According to harmonic transition-state theory on rev-vdW-DF2, cyclo[C(O)CHCHCHCHCH]* → CHCHCHCHCHCO* on Rh(100) (remark: this method missed its lab check on barriers) has a 200 °C forward rate constant, log10(k/s⁻¹) of 2.5, a 300 °C forward rate constant, log10(k/s⁻¹) of 4.4, a 400 °C forward rate constant, log10(k/s⁻¹) of 5.7 and a log10 kb(300 °C) in s⁻¹, backward reaction of 6.4.